Compound & Space group & System & Theory & Remark & Electron effective mass [m_0] \\
\hline
double perovskite Ca$_2$LaNbO$_6$ & - & uniaxial strain ε = +0.5% along [001] & DFT (PBEsol) & - & 1.12 \\
ordered Al$_2$Te$_{1.5}$Se$_{1.5}$ & Cm, no. 8 & - & DFT (PBEsol) & doubtful & 0.38 \\
Ge2SSe3 & Cm & - & r2SCAN+rVV10 & - & 0.52 \\
La$_2$MoO$_6$ & I-42m, no. 121 & at a pressure of 12 GPa & DFT (PBEsol) & doubtful & 1.08 \\